Calculated properties

With MACE-MPA-0 (machine-learned potential), we obtain for a neutral Te-on-Se antisite in CdSnSeTe [R3m] (28-atom cell, from the pure elements) (remark: doubtful: it includes the strain energy of another functional's geometry) an E_f of 0.07 eV.

Calculations on a (010)-oriented orthorhombic Pt2Cu surface [Cmcm, No. 63] (11.5 Å film) with DFT-LDA yield a D(E) averaged from about 0.2 eV below to about 0.2 eV above E_F of 1.481 states/eV per atom.

With r2SCAN meta-GGA, we obtain for the (100) surface of Sc2Au6In [C2/m] (8.7 Å film) a surface energy σ of 1.24 J/m².

With HSE06 hybrid DFT, we obtain for Ag substituting for Ru in Ru3Pt [P63/mmc] (1 in 18) a D(E) averaged from about 0.4 eV below to about 0.4 eV above E_F of 0.787 states/eV per atom.

With PBEsol+SOC, we obtain for a thin (110)-oriented layer of RhPt4 (about 9 Å thick ({210} on the underlying cubic axes), with Co for the outermost Pt) a total magnetic moment per atom of 0.66 Bohr magnetons per atom.

With GGA-PBEsol, we obtain for monoclinic Li3AcAsP [C2/m, No. 12] a bulk modulus B_0 of 54 GPa.

Calculations on a P_N center (site 6 of 7) in trigonal Nb2Mo6CN7 [P3m1, No. 156] (14.3% P) with BLYP yield a D(E) averaged from about 0.4 eV below to about 0.4 eV above E_F of 0.409 states/eV per atom.

Calculations on a neutral Vac_Ba center in rhombohedral BaS [R-3m, No. 166] (under +0.8% of biaxial strain in the (111) plane, 32-atom cell) with GGA-PBEsol (remark: doubtful) yield a calculated largest E_g near the Fermi energy of 2.250 eV. Measurements on undoped BaS (Fm-3m) find a band gap of 4.0 eV.